r2SCAN meta-GGA run on NiO [P42/mmc], -2% uniaxial strain along [100] finished: frequency of the lowest Γ-point optical mode (negative values denote imaginary frequencies) = 224.9 cm⁻¹
GFN1-xTB (tight binding) run on SnZr3S8 [Imm2] (remark: doubtful: it relaxed to a cell whose proportions differ from the given one's by over 8%) finished: electronic DOS in a window of about ±0.4 eV centered on the Fermi energy = 0.433 states/eV per atom
DFT-LDA run on HgI2, sheet finished: calculated energy gap = 1.74 eV
non-SCC DFTB (tight binding) run on w-BN [P63mc], +3% uniaxial strain along [11-20], other dimensions held finished: total energy per atom referenced to zero strain = 11.09 meV atom⁻¹, uniaxial stress (+ tensile, − compressive) = 17.65 GPa
PW91 run on VMoS4, sheet finished: electronic DOS in a window of about ±0.2 eV centered on the Fermi energy = 0.531 states/eV per atom
DFT (PBEsol) run on MoW2O6, sheet finished: E_vac − E_CBM = 5.22 eV
GFN1-xTB (tight binding) run on WSi3C4 [P3m1] finished: frequency of the lowest Γ-point optical mode (negative values denote imaginary frequencies) = 73.82 cm⁻¹
DFT (PBE) run on InAlAs2 [Amm2] finished: electronic DOS in a window of about ±0.2 eV centered on the Fermi energy = 0.515 states/eV per atom, mean magnitude of the group velocity on the Fermi surface = 6.385 10⁵ m/s
GW (G0W0@PBE) run on HfCl4 [P2/c] finished: calculated direct gap Eg,dir = 6.479 eV
DFT (PBEsol) run on Na2HCl [R-3m], -2.4% (0001) biaxial strain, out-of-plane dimension fixed finished: total energy per atom referenced to zero strain = 4.228 meV atom⁻¹, mean in-plane stress (negative in compression) = -1.531 GPa
rev-vdW-DF2 run on ordered GeS0.25Se0.75 [Pm], ε_[001] = +0.5%, uniaxial finished: volume per atom = 22.9 Å³/atom
DFT-LDA run on ReMoTe4 [P-6m2] finished: magnetic moment = 0.02 μB per atom